First-principles data

When the surface reaction CH₃C(CH₂)CH₂* + O* ⟶ CH₃C(CH)CH₂* + OH* on the Mo(321) slab is calculated with rev-vdW-DF2 (remark: this method missed its lab check), the activation energy relative to the separately adsorbed reactants is 1.30 eV.
We ran r2SCAN+rVV10//rev-vdW-DF2 on the surface reaction CH₃CH* + O* ⟶ CH₂CH* + OH* on the Ru(10-15) slab (remark: the same calculation in rev-vdW-DF2 missed its lab check) and found that its activation energy relative to the separately adsorbed reactants is 1.50 eV.
We ran rev-vdW-DF2 on RhCl(PF₃)₂* + Si* → Rh(PF₃)₂* + SiCl* over Rh(111) at an Si precoverage of 10.2 per nm² (slab cell with a surface area of 1.57 nm²) (remark: this method missed its lab check on clean surfaces' barriers; an adsorbed state may be short-lived; it may split as it lands; the surface itself rearranges; the barrier may be too low, as DFT didn't follow the whole path) and found that its activation energy relative to the separately adsorbed reactants is 0.44 eV.